Computed values

When the etch step CH3Cl(g) → CH3 (on 1 O) + Cl (on 1 Al), with the surface's O-Al and O-Al formed (CH3Cl breaking its C-Cl bond) on bare α-Al2O3(0001) (1.37 nm² cell) is calculated with rev-vdW-DF2//r2SCAN+rVV10 (remark: not checked against measurements), the initial-state adsorption energy E$_{ads}$ (negative values indicate binding) is -0.84 eV and the reaction energy relative to the separated reactants is -1.67 eV.
When the band of the antisymmetric deformation of CH3 bonded to Si (6 modes per cell) at the reacting site before the step O-SiMe3* + SiH2Cl2 → O-SiH2Cl* + SiMe3Cl (earlier: SiMe3(NMe2) binds at O-H and loses NMe2 as HNMe2) on low-cristobalite SiO$_{2}$(101) (single-silanol coverage: 4.9 nm⁻²) (1.6 nm² cell) is calculated with DFT (PBEsol) (remark: not checked against measurements), the IR intensity per cell from the dynamic dipole normal to the surface is 10 km/mol.
We ran DD-RSH-CAM on Pt substituting for Zr in ordered Hf$_{0.5}$Zr$_{0.5}$O$_{2}$ (space group P$\bar{1}$) (an ordered alloy) (remark: the carriers may be the host's own; a charge may not be stable) and found that its maximum stable charge state, q$_{max}$ is 2 e.
When Pd on Ta's site in rock-salt TaC (space group Fm-3m) is calculated with RPBE (remark: not checked against measurements), the relaxation volume is 1.7 Å3, the rate of change of formation energy with (001) in-plane biaxial tensile strain is -53 meV/% and the formation energy change per unit tensile strain under [100] uniaxial stress is -23 meV/%.
When a C atom (in C6H14N; bonded to 3 H and C; one of 4 alike) of the adsorbed product of the step SiH3* → SiH2* + H* (earlier: SiH3(NiPr2) dissociates at its bond to NiPr2) on pristine anatase TiO$_{2}$(101) (coverage 0.86 per nm²) is calculated with r2SCAN ΔSCF on r2SCAN+rVV10 geometries (remark: its lab check passed, but had no case like this; the product may have lower forms), the C 1s BE (vs. E$_{vac}$ of the adsorbate-free surface, one-point calibration to experiment) is 289.60 eV.
When a Pca2_1 ZrO$_{2}$ (011) slab in vacuum (8 cation layers) (polar axis c, with 3 × (O replaced by 2 F) on each face per 38 Å² cell) is calculated with one-shot HSE06 on r2SCAN+rVV10 orbitals and geometries (remark: not checked against measurements; the bare film is only metastable), the ionisation energy minus that of the adsorbate-free film (taken from the bulk valence band edge, mean of both sides) is 2.97 eV.
We ran HSE06 ΔSCF on r2SCAN+rVV10 geometries on a surface O atom (bonded to H and Ta, and to Al of the adsorbate; 2.2 Å below the adsorbate-free surface's top heavy atom) beside the adsorbed product of the step O-AlEt2* + H2O → O-AlEt(OH)* + C2H6 (earlier: AlEt3 monomer binds at O-H and loses Et as C2H6) on amorphous Ta2O5 with 4.7 OH per nm² (coverage 0.79 per nm²) (remark: its lab check passed, but had no case like this; one small patch, and a learned potential made the glass; the surface is metastable, as it has a lower form; the product may have lower forms) and found that its O 1s BE (vs. E$_{vac}$ of the adsorbate-free surface, one-point calibration to experiment) is 536.65 eV and its O 1s chemical shift referenced to the substrate's own O 1s line is 1.33 eV.
We ran r2SCAN+rVV10//rev-vdW-DF2 on *SiH$_{4}$ + *I → *SiH$_{3}$ + *HI on MoSi$_{2}$(10$\bar{1}$1) (hexagonal, Si-terminated) (remark: the same calculation in rev-vdW-DF2 missed its lab check; the surface itself rearranges; only an estimate, as no saddle converged) and found that its reaction barrier referenced to the separately adsorbed reactants is 1.50 eV.
When the reaction OH* → O* + H* (ligand's decomposition on a metal; following H2O → OH* + H) on clean cobalt (0001) surface (0.84 nm² cell) is calculated with transition-state theory on rev-vdW-DF2//r2SCAN+rVV10 (remark: not checked against measurements), the common logarithm of the reaction rate constant over the barrier (s⁻¹) at T = 100 °C is 1.6, the common logarithm of the reaction rate constant over the barrier (s⁻¹) at T = 200 °C is 4.0, the common logarithm of the reaction rate constant over the barrier (s⁻¹) at T = 300 °C is 5.6 and the common logarithm of the reaction rate constant over the barrier (s⁻¹) at T = 400 °C is 6.7.
We ran DFT (r2SCAN) on the H-decorated V_O near the interface of Hf$_{0.5}$Zr$_{0.5}$O$_{2}$/SiO$_{2}$/Si(001) (0.1 Å into the amorphous SiO2 from interface 2, the first interface of SiO2 with Hf0.5Zr0.5O2) (remark: one site in one model; not checked against measurements) and found that its energy released on binding a free H atom, with the defect in charge state +1 both before and after is 3.65 eV, its binding energy relative to an isolated H atom with the Fermi level at the Si valence band maximum (positive = bound) is 2.99 eV, its E$_{bind}$ (isolated H atom reference, E$_{F}$ = E$_{V}$ + E$_{g}$/2 of Si, > 0 if bound) is 3.37 eV and its energy required to remove H as a free atom with E$_{F}$ at the bottom of the Si conduction band is 3.64 eV.
When the Si recoil in silicon nitride (Si$_{3}$N$_{4}$) (β-Si3N4 structure, bonded to 4 N, 182-atom cell at 0 K, kicked along [-0.54 0.06 0.49 -1], 34° from pointing at a bonded neighbour, on a line that passes 0.3 Å from the Si atom 3.0 Å ahead) is calculated with r2SCAN molecular dynamics (remark: not checked against measurements; there may be one vacancy fewer), the displacement threshold energy E$_{d}$ for creating a Frenkel pair of any atom is 93.0 eV.
When Ir on In's site in bixbyite In2O3 (space group Ia-3) (on the In site with 6 O neighbours at a mean 2.18 Å, net spin 2 μB at charge +2 and 1 μB at charge +1) is calculated with HISS (remark: from an extrapolated curve; such barriers missed their lab check, and real ones can be far lower), the classical barrier for electron capture at charge state +2 (configuration-coordinate diagram) is 0.37 eV.